1. InGaZnO4 (R3m) with Ce on 25% of the In sites (3.1×10²¹ cm⁻³), crystal with Ga and Zn in separate layers, periodic array of neutral dopants, at the undoped r2SCAN lattice, no spin-orbit coupling: TASK on r2SCAN geometries (remark: not checked against measurements; dopant states pin the Fermi level, so the carrier count is an estimate) band velocity relative to the undoped band's (corrected for the array's band folding, conduction band, at the level that 0.5 electrons per dopant would reach) 1, spectral weight kept by the unfolded band (conduction band, at the level that 0.5 electrons per dopant would reach) 86 %, share of the band on Ce (conduction band, at the level that 0.5 electrons per dopant would reach) 4.3 %, share of the band on the replaced atom before doping (conduction band, at the level that 0.5 electrons per dopant would reach) 5.9 %
2. InGaZnO4:Ca (R3m, 25% substitution on the Zn site, [Ca] = 3.1×10²¹ cm⁻³), crystalline, Ga and Zn in distinct layers, ordered neutral dopants, lattice constants fixed at pristine r2SCAN values, SOC neglected: TASK on r2SCAN geometries (remark: not checked against measurements) relative conduction band velocity at EF assuming one electron per dopant (doped over undoped, with the dopant-array band-folding correction) 1, spectral weight of the unfolded conduction band at the hypothetical EF for n = N_dopant 94 %, site-projected CB weight on Ca (at the filling level for 1 electron/dopant) 0.4 %, host CB weight on the substitution site before doping (at EF for one electron per dopant) 1.9 %
3. 2H-WS2 (space group P63/mmc) with Ta replacing 2% of the W atoms (3.7×10²⁰ cm⁻³), bulk layered structure, periodically repeated neutral impurities, r2SCAN+rVV10 lattice of the pure host, spin-orbit coupling not included: LAK on r2SCAN+rVV10 geometries (remark: not checked against measurements) zone-folding-corrected Fermi velocity ratio vF(doped)/vF(undoped band) 0.98, spectral weight retained by the unfolded band at EF 87 %, Ta character of the band at the Fermi surface 3.8 %, pre-doping band weight on the replaced atom at EF 1.4 %
4. S-substituted InAs (F-43m, 1.56% S occupancy on the As site, 2.8×10²⁰ cm⁻³), ordered neutral dopants, r2SCAN+rVV10 lattice parameters of the pristine host, spin-orbit coupling neglected: r2SCAN (remark: not checked against measurements) zone-folding-corrected Fermi velocity ratio vF(doped)/vF(undoped band) 0.97, spectral weight retained by the unfolded band at EF 95 %, S character of the band at the Fermi surface 2.2 %, pre-doping band weight on the replaced atom at EF 0.6 %
5. InGaZnO4:Ce (R3m, 11.1% substitution on the Ga site, [Ce] = 1.4×10²¹ cm⁻³), crystalline, Ga and Zn in distinct layers, ordered neutral dopants, lattice constants fixed at pristine r2SCAN values, SOC neglected: LAK on r2SCAN geometries (remark: not checked against measurements; dopant states pin the Fermi level, so the carrier count is an estimate) relative conduction band velocity at EF assuming one electron per dopant (doped over undoped, with the dopant-array band-folding correction) 0.95, spectral weight of the unfolded conduction band at the hypothetical EF for n = N_dopant 85 %, site-projected CB weight on Ce (at the filling level for 1 electron/dopant) 8.4 %, host CB weight on the substitution site before doping (at EF for one electron per dopant) 1.9 %
6. Fd-3m Si_(1−x)Bi_x with x = 0.463% (2.3×10²⁰ substitutional Bi atoms per cm³), periodically doped with neutral impurities, r2SCAN cell parameters from before doping, excluding SOC: r2SCAN (remark: not checked against measurements) zone-folding-corrected Fermi velocity ratio vF(doped)/vF(undoped band) 0.95, spectral weight retained by the unfolded band at EF 95 %, Bi character of the band at the Fermi surface 3.6 %, pre-doping band weight on the replaced atom at EF 0.5 %
7. 3C-SiC (space group F-43m) doped with 3.0×10²¹ cm⁻³ Te occupying 6.25% of the Si sites, periodically doped with neutral impurities, r2SCAN cell parameters from before doping, excluding SOC: TASK on r2SCAN geometries (remark: not checked against measurements) zone-folding-corrected Fermi velocity ratio vF(doped)/vF(undoped band) 0.96, spectral weight retained by the unfolded band at EF 93 %, Te character of the band at the Fermi surface 22 %, pre-doping band weight on the replaced atom at EF 4.8 %
8. ZnO (P63mc) with Al on 2.08% of the Zn sites (8.8×10²⁰ cm⁻³), periodic array of neutral dopants, at the undoped r2SCAN lattice, no spin-orbit coupling: TASK on r2SCAN geometries (remark: not checked against measurements) zone-folding-corrected Fermi velocity ratio vF(doped)/vF(undoped band) 1, spectral weight retained by the unfolded band at EF 99 %, Al character of the band at the Fermi surface 0.4 %, pre-doping band weight on the replaced atom at EF 1.0 %
9. hexagonal SiC (4H, P6₃mc) containing 7.6×10²⁰ As atoms/cm³ in place of 1.56% of the C atoms, dopants: neutral and periodic, site: hexagonal, neighbors: 4 Si, lattice: undoped r2SCAN, site symmetry: 3m, SOC: off: TASK on r2SCAN geometries (remark: not checked against measurements; another form is close in energy, and other methods may prefer it) zone-folding-corrected Fermi velocity ratio vF(doped)/vF(undoped band) 1.02, spectral weight retained by the unfolded band at EF 97 %, As character of the band at the Fermi surface 1.8 %, pre-doping band weight on the replaced atom at EF 0.3 %
10. P6₃mc phase of GaN with 2.08% of its gallium atoms replaced by silicon (9.2×10²⁰ cm⁻³), periodically doped with neutral impurities, r2SCAN cell parameters from before doping, excluding SOC: LAK on r2SCAN geometries (remark: not checked against measurements) zone-folding-corrected Fermi velocity ratio vF(doped)/vF(undoped band) 0.99, spectral weight retained by the unfolded band at EF 99 %, Si character of the band at the Fermi surface 0.5 %, pre-doping band weight on the replaced atom at EF 0.8 %
11. Ge-substituted 4H-SiC (P63mc, 6.25% of Si atoms replaced, dopant density 3.0×10²¹ cm⁻³), dopants: neutral and periodic, site: hexagonal, neighbors: 4 C, lattice: undoped r2SCAN, site symmetry: 3m, SOC: off: r2SCAN (remark: not checked against measurements; another form is close in energy, and other methods may prefer it) relative conduction band velocity at EF assuming one electron per dopant (doped over undoped, with the dopant-array band-folding correction) 0.98, spectral weight of the unfolded conduction band at the hypothetical EF for n = N_dopant 98 %, site-projected CB weight on Ge (at the filling level for 1 electron/dopant) 3.0 %, host CB weight on the substitution site before doping (at EF for one electron per dopant) 4.6 %
12. β-Ga2O3 (C2/m) with 5.56% Cl occupancy of the O sublattice (N_Cl = 3.2×10²¹ cm⁻³), periodic array of neutral dopants, site beside 3 Ga (1 of them tetrahedral), at the undoped r2SCAN lattice, no spin-orbit coupling: r2SCAN (remark: not checked against measurements) zone-folding-corrected Fermi velocity ratio vF(doped)/vF(undoped band) 0.94, spectral weight retained by the unfolded band at EF 86 %, Cl character of the band at the Fermi surface 2.6 %, pre-doping band weight on the replaced atom at EF 3.3 %
13. In-site-doped InGaZnO4 (R3m, Sb/(Sb + In) = 6.25 at.%, N_Sb = 7.7×10²⁰ cm⁻³), crystalline, Ga and Zn in distinct layers, ordered neutral dopants, lattice constants fixed at pristine r2SCAN values, SOC neglected: r2SCAN (remark: not checked against measurements) relative conduction band velocity at EF assuming one electron per dopant (doped over undoped, with the dopant-array band-folding correction) 0.98, spectral weight of the unfolded conduction band at the hypothetical EF for n = N_dopant 79 %, site-projected CB weight on Sb (at the filling level for 1 electron/dopant) 3.8 %, host CB weight on the substitution site before doping (at EF for one electron per dopant) 1.8 %
14. Fd-3m Ge_(1−x)Al_x with x = 1.85% (8.1×10²⁰ substitutional Al atoms per cm³), periodic neutral impurities, r2SCAN lattice of the undoped host, spin-orbit coupling neglected, conduction band minimum taken at the L point: LAK on r2SCAN geometries (remark: not checked against measurements) zone-folding-corrected Fermi velocity ratio vF(doped)/vF(undoped band) 0.99, spectral weight retained by the unfolded band at EF 96 %, Al character of the band at the Fermi surface 2.2 %, pre-doping band weight on the replaced atom at EF 1.9 %
15. P6₃mc phase of ZnO with 1.39% of its zinc atoms replaced by antimony (5.9×10²⁰ cm⁻³), neutral impurities periodically arranged on sites of 3m symmetry, undoped crystal's r2SCAN cell dimensions, no spin-orbit interaction: TASK on r2SCAN geometries (remark: not checked against measurements; another form is close in energy, and other methods may prefer it) zone-folding-corrected Fermi velocity ratio vF(doped)/vF(undoped band) 0.92, spectral weight retained by the unfolded band at EF 87 %, Sb character of the band at the Fermi surface 3.0 %, pre-doping band weight on the replaced atom at EF 0.7 %
16. Al-substituted SiGe (F-43m, 3.12% Al occupancy on the Ge site, 7.3×10²⁰ cm⁻³), ordered alloy, periodically repeated neutral dopants, lattice constants fixed at the undoped r2SCAN values, no SOC: r2SCAN (remark: not checked against measurements) zone-folding-corrected Fermi velocity ratio vF(doped)/vF(undoped band) 0.98, spectral weight retained by the unfolded band at EF 93 %, Al character of the band at the Fermi surface 2.7 %, pre-doping band weight on the replaced atom at EF 1.9 %
17. InGaZnO4:Zr (R3m, 25% substitution on the In site, [Zr] = 3.1×10²¹ cm⁻³), crystalline, Ga and Zn in distinct layers, ordered neutral dopants, lattice constants fixed at pristine r2SCAN values, SOC neglected: LAK on r2SCAN geometries (remark: not checked against measurements) zone-folding-corrected Fermi velocity ratio vF(doped)/vF(undoped band) 0.86, spectral weight retained by the unfolded band at EF 81 %, Zr character of the band at the Fermi surface 9.3 %, pre-doping band weight on the replaced atom at EF 5.9 %
18. P63mc GaN containing 1.2×10²¹ cm⁻³ of Ge_N substitutional defects (2.78% of N sites), periodically doped with neutral impurities, r2SCAN cell parameters from before doping, excluding SOC: TASK on r2SCAN geometries (remark: not checked against measurements) band velocity relative to the undoped band's (corrected for the array's band folding, valence band, at the level that one hole per dopant would reach) 0.96, Bloch character retained by the unfolded valence band at the energy to which one hole per dopant would empty it 69 %, share of the band on Ge (valence band, at the level that one hole per dopant would reach) 0.4 %, share of the band on the replaced atom before doping (valence band, at the level that one hole per dopant would reach) 2.1 %
19. InGaZnO4:Si (R3m, 25% substitution on the Ga site, [Si] = 3.1×10²¹ cm⁻³), crystalline, Ga and Zn in distinct layers, ordered neutral dopants, lattice constants fixed at pristine r2SCAN values, SOC neglected: LAK on r2SCAN geometries (remark: not checked against measurements) zone-folding-corrected Fermi velocity ratio vF(doped)/vF(undoped band) 0.94, spectral weight retained by the unfolded band at EF 90 %, Si character of the band at the Fermi surface 2.8 %, pre-doping band weight on the replaced atom at EF 4.5 %
20. β-Ga2O3 (C2/m) with 8.33% La occupancy of the Ga sublattice (N_La = 3.2×10²¹ cm⁻³), periodically repeated neutral dopants, site with 6 O neighbors, r2SCAN lattice constants of the pristine host, no SOC: LAK on r2SCAN geometries (remark: not checked against measurements) relative conduction band velocity at EF assuming one electron per dopant (doped over undoped, with the dopant-array band-folding correction) 0.99, spectral weight of the unfolded conduction band at the hypothetical EF for n = N_dopant 81 %, site-projected CB weight on La (at the filling level for 1 electron/dopant) 1.9 %, host CB weight on the substitution site before doping (at EF for one electron per dopant) 4.0 %
21. Si3Ge (P-4m2) with Sn on 2.08% of the Si sites (7.5×10²⁰ cm⁻³), ordered alloy, periodic array of neutral dopants, site beside 2 Si and 2 Ge, at the undoped r2SCAN lattice, site symmetry mm2, no spin-orbit coupling: HSE06 on r2SCAN geometries (remark: not checked against measurements; another form is close in energy, and other methods may prefer it) relative conduction band velocity at EF assuming one electron per dopant (doped over undoped, with the dopant-array band-folding correction) 1, spectral weight of the unfolded conduction band at the hypothetical EF for n = N_dopant 99 %, site-projected CB weight on Sn (at the filling level for 1 electron/dopant) 2.0 %, host CB weight on the substitution site before doping (at EF for one electron per dopant) 1.5 %
22. Ga-site-doped InGaZnO4 (R3m, Sn/(Sn + Ga) = 6.25 at.%, N_Sn = 7.7×10²⁰ cm⁻³), crystalline, Ga and Zn in distinct layers, ordered neutral dopants, lattice constants fixed at pristine r2SCAN values, SOC neglected: LAK on r2SCAN geometries (remark: not checked against measurements) zone-folding-corrected Fermi velocity ratio vF(doped)/vF(undoped band) 1, spectral weight retained by the unfolded band at EF 93 %, Sn character of the band at the Fermi surface 4.9 %, pre-doping band weight on the replaced atom at EF 1.0 %
23. Te-substituted InAs (F-43m, 3.12% Te occupancy on the As site, 5.6×10²⁰ cm⁻³), ordered neutral dopants, r2SCAN+rVV10 lattice parameters of the pristine host, spin-orbit coupling neglected: TASK on r2SCAN geometries (remark: not checked against measurements) zone-folding-corrected Fermi velocity ratio vF(doped)/vF(undoped band) 1, spectral weight retained by the unfolded band at EF 99 %, Te character of the band at the Fermi surface 1.8 %, pre-doping band weight on the replaced atom at EF 1.3 %
24. hexagonal MoSe2 (2H, P63/mmc) with 6.25% As occupancy of the Se site (2.0×10²¹ As atoms/cm³), bulk layered structure, periodically repeated neutral impurities, r2SCAN+rVV10 lattice of the pure host, spin-orbit coupling not included: TASK on r2SCAN+rVV10 geometries (remark: not checked against measurements) zone-folding-corrected Fermi velocity ratio vF(doped)/vF(undoped band) 0.95, spectral weight retained by the unfolded band at EF 83 %, As character of the band at the Fermi surface 3.3 %, pre-doping band weight on the replaced atom at EF 1.5 %
25. Ti-doped In2O3 (Ia-3, 6.25% of In sites substituted, 1.9×10²¹ cm⁻³), charge-neutral periodic doping, site bonded to 6 oxygen atoms, cell fixed to the undoped r2SCAN lattice, dopant site symmetry 2, no spin-orbit interaction: LAK on r2SCAN geometries (remark: not checked against measurements; another form is close in energy, and other methods may prefer it; the mass is rough, as the band is strongly mixed) zone-folding-corrected Fermi velocity ratio vF(doped)/vF(undoped band) 0.72
26. SiGe (F-43m) with Sn on 6.25% of the Ge sites (1.5×10²¹ cm⁻³), ordered alloy, periodic array of neutral dopants, at the undoped r2SCAN lattice, no spin-orbit coupling: r2SCAN (remark: not checked against measurements) relative conduction band velocity at EF assuming one electron per dopant (doped over undoped, with the dopant-array band-folding correction) 1, spectral weight of the unfolded conduction band at the hypothetical EF for n = N_dopant 98 %, site-projected CB weight on Sn (at the filling level for 1 electron/dopant) 3.6 %, host CB weight on the substitution site before doping (at EF for one electron per dopant) 3.2 %
27. crystalline SiGe (F-43m) containing 6.25 B_Ge impurities per hundred Ge sites (1.5×10²¹ cm⁻³), ordered alloy, periodically repeated neutral dopants, lattice constants fixed at the undoped r2SCAN values, no SOC: TASK on r2SCAN geometries (remark: not checked against measurements) zone-folding-corrected Fermi velocity ratio vF(doped)/vF(undoped band) 0.99, spectral weight retained by the unfolded band at EF 98 %, B character of the band at the Fermi surface 2.7 %, pre-doping band weight on the replaced atom at EF 3.8 %
28. 3C-SiC (space group F-43m) doped with 3.0×10²¹ cm⁻³ Sn occupying 6.25% of the Si sites, periodically doped with neutral impurities, r2SCAN cell parameters from before doping, excluding SOC: r2SCAN (remark: not checked against measurements) relative conduction band velocity at EF assuming one electron per dopant (doped over undoped, with the dopant-array band-folding correction) 0.99, spectral weight of the unfolded conduction band at the hypothetical EF for n = N_dopant 97 %, site-projected CB weight on Sn (at the filling level for 1 electron/dopant) 7.7 %, host CB weight on the substitution site before doping (at EF for one electron per dopant) 4.7 %
29. P63mc GaN containing 1.2×10²¹ cm⁻³ of Zn_Ga substitutional defects (2.78% of Ga sites), periodically doped with neutral impurities, r2SCAN cell parameters from before doping, excluding SOC: r2SCAN (remark: not checked against measurements; the mass is rough, as the band is strongly mixed) zone-folding-corrected Fermi velocity ratio vF(doped)/vF(undoped band) 0.94
30. Si (Fd-3m) with Sb on 1.56% of the Si sites (7.7×10²⁰ cm⁻³), periodic array of neutral dopants, at the undoped r2SCAN lattice, no spin-orbit coupling: LAK on r2SCAN geometries (remark: not checked against measurements) zone-folding-corrected Fermi velocity ratio vF(doped)/vF(undoped band) 1, spectral weight retained by the unfolded band at EF 92 %, Sb character of the band at the Fermi surface 5.9 %, pre-doping band weight on the replaced atom at EF 1.6 %
31. Si3Ge (P-4m2) with C on 4.17% of the Si sites (1.5×10²¹ cm⁻³), ordered alloy, periodic array of neutral dopants, site beside 4 Si, at the undoped r2SCAN lattice, site symmetry -42m, no spin-orbit coupling: HSE06 on r2SCAN geometries (remark: not checked against measurements; another form is close in energy, and other methods may prefer it) relative conduction band velocity at EF assuming one electron per dopant (doped over undoped, with the dopant-array band-folding correction) 0.96, spectral weight of the unfolded conduction band at the hypothetical EF for n = N_dopant 92 %, site-projected CB weight on C (at the filling level for 1 electron/dopant) 1.8 %, host CB weight on the substitution site before doping (at EF for one electron per dopant) 2.1 %
32. P63mc ZnO containing 2.6×10²¹ cm⁻³ of Si_Zn substitutional defects (6.25% of Zn sites), periodically doped with neutral impurities, r2SCAN cell parameters from before doping, excluding SOC: r2SCAN (remark: not checked against measurements) zone-folding-corrected Fermi velocity ratio vF(doped)/vF(undoped band) 0.96, spectral weight retained by the unfolded band at EF 75 %, Si character of the band at the Fermi surface 1.9 %, pre-doping band weight on the replaced atom at EF 2.5 %